| crystal | space group | method | result |
|---|---|---|---|
| Ga3Pt4TaY2 | No. 115 | r²SCAN | average partial charge on yttrium by Bader partitioning 1.82 e; average partial charge on tantalum by Bader partitioning 1.33 e; average partial charge on platinum by Bader partitioning -1.48 e; average partial charge on gallium by Bader partitioning 0.32 e |
| PtRhFe2 | No. 123 | r²SCAN | Fermi-level density of states 0.50 per eV per atom |
| NpUO4 | No. 166 | r²SCAN+U | effective mass of electrons 4.00 m0 |
| ThSc4Mg3 | P4/mmm | r²SCAN | unscreened Drude plasma frequency ħω_p 3.19 eV; smallest principal value of unscreened ħω_p 2.85 eV; energy of the lowest-lying plasmon 12.40 eV; plasmonic quality factor −ε1/ε2 at 633 nm 0.28; solar absorptance of an opaque sample 36 %; visible transmittance T_vis at a film thickness of 10 nm 22 % |
| ordered Hf2.5Ti2.5Sn3 | No. 38 | r²SCAN | average partial charge on hafnium by Bader partitioning 1.00 e; average partial charge on titanium by Bader partitioning 1.01 e; average partial charge on tin by Bader partitioning -1.68 e |
| FeLiAs | No. 129 | r²SCAN | Fermi-level density of states 0.076 per eV per atom |
| SnRuCoNb | No. 216 | r²SCAN | mean atomic volume 16 A^3/atom |
| Sn2Ga2Ag3 | No. 2 | r²SCAN | width of the photon-energy range with hyperbolic dispersion 0.00 eV; mean imaginary part of the interband dielectric function from 800 to 2500 nm 57 |
| IrNiBa2Si2 | No. 115 | r²SCAN+rVV10 | bulk modulus B0 31 GPa |
| AuIr4Sc5 | No. 123 | r²SCAN | width of the photon-energy range with hyperbolic dispersion 0.00 eV; mean imaginary part of the interband dielectric function from 800 to 2500 nm 51 |
| CsRb2FeCl5 | I4/mcm | HSE06 | theoretical min. direct gap 3.69 eV |
| InCoTi2 | No. 12 | r²SCAN | formation energy per atom -0.3 eV atom⁻¹ |